When holes in BaSr3Ti4O12 in I4mm is calculated with HSE06 + spin-orbit coupling, the Seebeck coefficient at 900 K and a carrier concentration of 1e+18 cm⁻³ is 811 μV/K, the Seebeck coefficient at 900 K and a carrier concentration of 1e+19 cm⁻³ is 613 μV/K, the Seebeck coefficient at 900 K and a carrier concentration of 1e+20 cm⁻³ is 416 μV/K and the Seebeck coefficient at 900 K and a carrier concentration of 1e+21 cm⁻³ is 227 μV/K.